Calculations on orthorhombic perovskite NdGaO3 (+3% biaxial strain in the (001) plane) with PBE0 yield a net moment of 0.60 μB per atom.

Calculations on orthorhombic Eu2BiSb2 (Immm, #71) (+1% uniaxial strain along [010]) with BEEF-vdW yield a net moment of 2.74 μB per atom.

Calculations on orthorhombic BiFeO3 (at 2 GPa) with r2SCAN (remark: not the ground state) yield a net moment of 1.00 μB per atom. As measured, BiFeO3 (perovskite) has a saturation moment per atom of 0.01 μB (in a saturating field, 5 K, weak ferromagnetism of canted antiferromagnet, epitaxial film, SQUID magnetometry).

With r2SCAN, we obtain for orthorhombic Rh3Co4Ni (Pmm2, #25) a net moment of 1.36 μB per atom.

Calculations on TiNb3S4Se4 (P3m1) (at 4.5 GPa) with rVV10 yield a net moment of 0.07 μB per atom.

With r2SCAN+rVV10, we obtain for cubic Cs2TlCrF6 (Fm-3m, #225) a net moment of 0.30 μB per atom.

With PBEsol+SOC, we obtain for HoSH (P-6m2) a net moment of 1.28 μB per atom.

With r2SCAN-L, we obtain for monoclinic LiSc2OsO6 (P21/c, #14) (+1.5% biaxial strain in the (001) plane) a net moment of 0.30 μB per atom.

Calculations on cubic Fe2O3 (Ia-3, #206) with AM05 yield a net moment of 1.56 μB per atom. Experimentally, Fe2O3 (γ (maghemite)) has a saturation moment per atom of 0.478 μB.

Calculations on tetragonal Mn2Cu9Sb (P4/mmm, #123) with r2SCAN yield a net moment of 0.75 μB per atom.

Calculations on ErCu2As2 (P-3m1) (on the lattice of UCu2As2) with HSE06 yield a net moment of 0.58 μB per atom.

With r2SCAN, we obtain for tetragonal SrMnCdP (P4/nmm, #129) a net moment of 1.03 μB per atom.